First-principles data

| Compound | Space group | System | Functional | Remark | Magnetization M [μB per atom] | measured |
|---|---|---|---|---|---|---|
| Co4NV4 | Imm2 | -1% uniaxial strain along [010] | DFT-PBEsol | - | 0.13 | - |
| CrTiCN | P4/mmm | - | DFT (LDA) | not the ground state | 0.35 | - |
| spinel-type AlFe2O4 | - | +3.6% shear strain between [001] and [110] | PBE+U | - | 1.29 | - |
| MnNbS4 | Amm2 | - | rev-vdW-DF2 | - | 0.00 | - |
| Li2VSe2 | Fmm2 | +1% biaxial strain in the (001) plane | DFT-PBEsol | - | 0.60 | - |
| Ge2Mn3Ru3 | Amm2 | - | DFT-PBE | doubtful | 0.93 | - |
| barium monoferrite (BaFe2S4) | I4/m | +2.4% biaxial strain in the (001) plane | DFT-PBE | - | 0.00 | - |
| spinel MnFe2O4 | Fd-3m | - | DFT-PBEsol | - | 0.71 | saturation moment per atom = 0.714 μB (spinel, 0 K) |